According to DFT (PBEsol), NiCo₃ in P4/nmm, No. 129 has a cell volume per atom of 10.4 Å³/atom. According to DFT-LDA, U₂CoC₂ in I4/mmm, No. 139 has a cell volume per atom of 13.1 Å³/atom. At the PET-OMat-S (machine-learned potential) level, CsFeF₆ in R-3, No. 148 shows a cell volume per atom of 18.7 Å³/atom. At the DFT-LDA level, CrN2 in P-6m2 shows a cell volume per atom of 7.5 Å³/atom.